Computed values

Compound; System; Method; Remark; Interatomic distance from the attacked Si center to the Br of the reacting molecule [Å]
amorphous hydrogenated silicon-rich nitride (SiN:H) with 13 atomic percent hydrogen (simulation cell Si52N56H16); reaction Si-H + HBr → Si-Br + H2 of one molecule with one Si-H bond, at one 1.49 Å bond picked as typical, with the attacked Si bonded to 2 H and 2 N, and the leaving H to 1 Si, in the product; r2SCAN+rVV10; the glass is a bond-switching model; 2.24
Si30C10O55H30 supercell representing OSG (SiCOH) with 1 terminal methyl per 3 Si; reaction Si-CH3 + HBr → Si-Br + CH4 of one molecule with one Si-CH3 bond, one bond picked for low TS energy, initial length 1.84 Å, attacked Si coordination: 3 O + 1 C, leaving C coordination: 3 H + 1 Si (111°, 111°, 111° to the bond), values for the product; r2SCAN+rVV10; the glass is a bond-switching model; 2.20